Simulation summary

- CsRbNaAs (P63mc): GGA-PBEsol (remark: doubtful: the gap is so narrow that the bands may be inverted) mean electron effective mass 0.11 m_e
- BaSrLuFeO6 (F-43m): GGA-PBEsol (remark: doubtful: the gap is so narrow that the bands may be inverted) mean electron effective mass 0.61 m_e
- Al5N3As2 (C2): GGA-PBEsol mean electron effective mass 0.28 m_e
- oxammite (C2H10N2O5): HSE06+D3(BJ) mean electron effective mass 1.68 m_e
- C5H8N4O4 (Cc), under an applied pressure of 6 GPa: r2SCAN+D3(BJ) (remark: doubtful: two programs disagree under rVV10) mean electron effective mass 3.31 m_e
- C2H8CdI2N4Te2 (P2_1/c): rVV10 mean electron effective mass 0.93 m_e
- KAgHgS2 (C2/m), -3% biaxial strain parallel to (010): GGA-PBEsol mean electron effective mass 0.14 m_e
- C28H22O2S4 (P2_1/c), under an applied pressure of 2 GPa: LDA mean electron effective mass 1.80 m_e